First-principles data

| Compound | System | Theory | Remark | Transition level above valence band of monoclinic HfO2 (-1/-2) [eV] | Transition level below conduction band of monoclinic HfO2 (-1/-2) [eV] | Transition level above valence band of amorphous SiO2 (-1/-2) [eV] | Transition level below conduction band of amorphous SiO2 (-1/-2) [eV] |
|---|---|---|---|---|---|---|---|
| Si on Hf's site near the interface of monoclinic HfO2(001) on amorphous SiO2 | depth 0.4 Å into m-HfO2 measured from interface 2, 7 O neighbours | hybrid DFT (HSE06) | one site in one model; a metastable level; includes a wider rearrangement of the stack; not converged with the cell's size; this method missed its lab check | 5.12 | 0.56 | 5.73 | 1.74 |